Crystal & Space group & Case & Functional & Work function [eV] \\
\hline
Cu6Ge & R-3m & (10-17) surface & r2SCAN meta-GGA & 4.79 \\
CaPt$_{2}$Ga$_{2}$(112) & I4/mmm, no. 139 & - & r2SCAN meta-GGA & 4.00 \\
Pt$_{2}$CuAl(101) & P4/mmm, no. 123 & - & r2SCAN meta-GGA & 4.84 \\
Zr3Nb2Ga3C & P63/mcm & (11-20) surface & r2SCAN meta-GGA & 4.37 \\
CsHfTe$_{2}$(10-14) & R-3m, no. 166 & - & r²SCAN+rVV10 & 2.67 \\
HfPt$_{5}$Be(111) & P4/mmm, no. 123 & - & r2SCAN meta-GGA & 4.94 \\
CaLaAg3 & Cmcm & (131) surface & r2SCAN meta-GGA & 3.15 \\
Ti$_{3}$Mo$_{2}$Tc$_{2}$(110) & I4/mmm, no. 139 & - & r2SCAN meta-GGA & 4.55 \\
Zr$_{4}$CN(100) & I4$_{1}$md, no. 109 & - & r2SCAN meta-GGA & 3.30 \\
Ti$_{2}$GaO(21-30) & P6$_{3}$/mmc, no. 194 & - & r2SCAN meta-GGA & 3.42 \\
BaIrAs$_{2}$(010) & Cmcm, no. 63 & - & r2SCAN meta-GGA & 4.21 \\
CoPd$_{2}$Pt$_{2}$(01-15) & R-3m, no. 166 & - & r2SCAN meta-GGA & 5.26 \\
Mo$_{3}$Zn(211) & Pm-3n, no. 223 & - & r2SCAN meta-GGA & 4.21 \\
PdBi(10-10) & P6$_{3}$/mmc, no. 194 & - & r²SCAN+rVV10 & 4.29 \\
NiPd$_{3}$(103) & P4/nmm, no. 129 & - & r2SCAN meta-GGA & 4.95 \\
Zr$_{3}$Ge$_{2}$C$_{2}$(0001) & R-3m, no. 166 & - & r2SCAN meta-GGA & 5.07 \\
Ta$_{3}$SiC$_{2}$(10-10) & P6$_{3}$/mmc, no. 194 & - & r2SCAN meta-GGA & 3.88 \\
Ni$_{5}$Si$_{4}$(20-1) & P2$_{1}$/m, no. 11 & non-spin-polarized & r2SCAN meta-GGA & 4.63 \\
Ca$_{3}$Sn$_{2}$Te$_{4}$(10-17) & R-3m, no. 166 & - & r2SCAN meta-GGA & 4.52 \\
Zr$_{3}$Re$_{2}$Si$_{3}$C(21-30) & P6$_{3}$/mcm, no. 193 & - & r2SCAN meta-GGA & 4.39 \\
CoNiBe$_{2}$(331) & Fm-3m, no. 225 & non-spin-polarized & r2SCAN meta-GGA & 4.85 \\
TaGaSi(131) & Cmcm, no. 63 & - & r2SCAN meta-GGA & 4.49 \\
PtTlPb(201) & P4/nmm, no. 129 & - & r²SCAN+rVV10 & 4.03 \\
Sr$_{2}$AgO$_{3}$(121) & Immm, no. 71 & - & r2SCAN meta-GGA & 3.38 \\
Zr5Pd5Cu2Au8 & P2/c & (101) surface & r2SCAN meta-GGA & 4.55 \\
Y6Hf12Ga4N9 & P-1 & (100) surface & r2SCAN meta-GGA & 4.00 \\
Ni$_{2}$B(111) & I4/mcm, no. 140 & non-spin-polarized & r2SCAN meta-GGA & 4.95 \\
Ag$_{3}$Zn(10-10) & P6$_{3}$/mmc, no. 194 & - & r2SCAN meta-GGA & 4.43 \\
HfBe$_{2}$(10-11) & P6/mmm, no. 191 & - & r2SCAN meta-GGA & 3.92 \\
Y$_{2}$Pd(210) & Pnma, no. 62 & - & DFT (PBEsol) & 3.40 \\
BaIrGa$_{4}$(012) & Pmma, no. 51 & - & r2SCAN meta-GGA & 3.58 \\
SrLa$_{4}$NiS$_{4}$(010) & Cmcm, no. 63 & non-spin-polarized & DFT (PBEsol) & 2.01 \\